First-principles data

Task: estimate the SevenNet-l3i5 (machine-learned potential) result for Cd1 Cl8 Li4 Zn1 in F-43m, cubic.
Answer: Voigt–Reuss–Hill shear modulus 11.21 GPa, Hill Young's modulus EH 29.83 GPa, highest zone-center phonon frequency of the computed cell 317.9 cm^-1, mixing enthalpy with respect to I41/amd Li2ZnCl4 and I41/amd Li2CdCl4 3.819 meV/atom, VRH Poisson's ratio 0.330 and longitudinal acoustic velocity (polycrystalline average) 4.050 km/s

Q: What does r²SCAN give for Ba1 Ca1 Nb2 O6 in P4/mmm, tetragonal?
A: The average volume per atom is 13.3 Å3/atom.

Q: What does rev-vdW-DF2 give for a neutral missing Li atom (site 2 of 2) in Al1 Ga2 Li3 S3 Se3 in Cm, monoclinic (36-site supercell)?
A: The calculated max. energy gap near EF is 0.626 eV and the calculated energy gap between occupied and unoccupied states is 0.000 eV.

Q: What does r²SCAN+rVV10 give for a Si-for-Al substitution in A15 V3Al (1/8 substitution) (remark: doubtful: it includes the strain energy of another functional's geometry)?
A: The substitution energy E_sub is -1.32 eV.

Task: estimate the PBEsol result for a Ga1 Li1 O2(001) slab in I4_1/amd, tetragonal (8.5 Å thin film).
Answer: surface energy 1.15 J m-2

Q: What does PET-OMat-S (machine-learned potential) give for TiCuAl3 in P3m1?
A: The Voigt–Reuss–Hill shear modulus is 46.16 GPa, the Hill Young's modulus EH is 118.4 GPa, the elastic stiffness c11 is 148.2 GPa, the elastic stiffness c12 is 56.44 GPa, the elastic stiffness c13 is 59.64 GPa and the elastic stiffness c33 is 171.0 GPa.

Q: What does PBE give for a neutral Ga-on-Al antisite in Al1 As6 Ga5 in R3, rhombohedral (48-site supercell)?
A: The average outward displacement of the defect's nearest neighbors is 0.007 Å and the largest host-atom relaxation distance is 0.009 Å.

Task: estimate the r²SCAN result for the (10-11) surface of KSbO3 in R-3 (9.1 Å film).
Answer: surface energy 0.72 J m-2

Q: What does optB88-vdW give for a neutral Al vacancy in wurtzite AlN in P63mc (36-atom cell, Al-rich) (remark: doubtful: it includes the strain energy of another functional's geometry)?
A: The formation energy E_f is 9.46 eV.

Task: estimate the MACE-MPA-0 (machine-learned potential) result for Al5 As1 P1 Sb3 in P1, triclinic.
Answer: bulk modulus B 61 GPa

Q: What does PBEsol give for a Ge1 Zr1(10-10) slab in P6_3/mmc, hexagonal (6.6 Å thin film) (remark: doubtful)?
A: The density of electronic states g(E) within roughly 0.2 eV on either side of the Fermi level is 0.378 states/eV per atom.

Task: estimate the HSE06 result for a cubic AlP(110) slab (11.7 Å thin film).
Answer: calculated direct band gap 2.467 eV
As measured, bulk AlP (zincblende, F-43m) has a smallest direct gap of 3.62 eV (300 K, excitonic gap, photoluminescence).